First-principles data

| compound | symmetry | system | functional | remark | result |
|---|---|---|---|---|---|
| (11-20)-oriented Pd₃Fe surface | R-3m | 6.8 Å thin film | GGA-PBEsol | - | near-Fermi-level density of states (DOS, window half-width ≈ 0.2 eV) 1.047 states/eV per atom; spin polarization ratio near the Fermi energy -23.01 %; maximum spin magnetic moment on a single atom 3.180 μ_B |
| PtRhGe | F-43m | point defect Rh_Ge⁰, calculated in a cell of 24 atoms | LDA | - | near-Fermi-level density of states (DOS, window half-width ≈ 0.4 eV) 0.579 states/eV per atom |
| Zn₂CdMgSe₄ | P3m1 | - | HSE | - | unit cell dimension a 4.147 Å; c lattice constant 13.64 Å |
| NiAgIn2 | Imm2 | (010) surface, 6.5 Å film | HISS | - | computed band gap 0.00 eV |
| In3PAs2 | P3m1 | neutral In vacancy (site 3 of 6), 48-atom cell, from the pure elements | HSE | doubtful: it includes the strain energy of another functional's geometry | energy of formation 4.41 eV |
| (010)-oriented SnRh₅ surface | C2/m | 5.8 Å thin film | MVS | - | near-Fermi-level density of states (DOS, window half-width ≈ 0.2 eV) 1.688 states/eV per atom |
| (100)-oriented Pd₂CaGeSi surface | I4mm | 8.4 Å thin film | HSEsol+SOC | - | computed band gap 0.00 eV |
| Sn₂Au₂Sr₃ | C2/m | point defect V_Sn⁰, calculated in a cell of 28 atoms | rev-vdW-DF2 | - | near-Fermi-level density of states (DOS, window half-width ≈ 0.4 eV) 0.534 states/eV per atom |